Calculated properties

Sc4Co2NiZn (No. 166) by SevenNet-l3i5 (machine-learned potential) → c44 36.17 GPa, ν (Hill average) 0.368, longitudinal sound speed in the polycrystalline material 5.119 km/s, transverse wave speed c_T in a polycrystalline solid 2.338 km/s, θ_D from elastic constants 309.4 K
ordered Ta3Al0.5Ga0.5 (No. 115) by SevenNet-0 (machine-learned potential) → c44 44.98 GPa, ν (Hill average) 0.385, longitudinal sound speed in the polycrystalline material 4.225 km/s, transverse wave speed c_T in a polycrystalline solid 1.824 km/s, θ_D from elastic constants 236.1 K
SrTl2As2 (R-3m) by SevenNet-l3i5 (machine-learned potential) → c44 6.12 GPa, ν (Hill average) 0.325, longitudinal sound speed in the polycrystalline material 2.490 km/s, transverse wave speed c_T in a polycrystalline solid 1.268 km/s, θ_D from elastic constants 132.6 K
Cs2CdF4 (I4/mmm) by MACE-MPA-0 (machine-learned potential) → c44 7.76 GPa, ν (Hill average) 0.316, longitudinal sound speed in the polycrystalline material 3.100 km/s, transverse wave speed c_T in a polycrystalline solid 1.608 km/s, θ_D from elastic constants 190.2 K
RbBaAs (P-62m), on the lattice of KBaAs by SevenNet-0 (machine-learned potential) → c44 9.25 GPa, ν (Hill average) 0.351, longitudinal sound speed in the polycrystalline material 2.939 km/s, transverse wave speed c_T in a polycrystalline solid 1.407 km/s, θ_D from elastic constants 141.9 K
Nb8Ag (No. 139) by SevenNet-0 (machine-learned potential) → c44 10.55 GPa, ν (Hill average) 0.466, longitudinal sound speed in the polycrystalline material 4.497 km/s, transverse wave speed c_T in a polycrystalline solid 1.136 km/s, θ_D from elastic constants 146.2 K
Ti4AlGeC2 (No. 187) by PET-OMat-S (machine-learned potential) → c44 111.0 GPa, ν (Hill average) 0.196, longitudinal sound speed in the polycrystalline material 7.791 km/s, transverse wave speed c_T in a polycrystalline solid 4.790 km/s, θ_D from elastic constants 657.5 K
LuVN2 (No. 194) by PBEsol → c44 173.9 GPa, ν (Hill average) 0.224, longitudinal sound speed in the polycrystalline material 6.922 km/s, transverse wave speed c_T in a polycrystalline solid 4.127 km/s, θ_D from elastic constants 623.4 K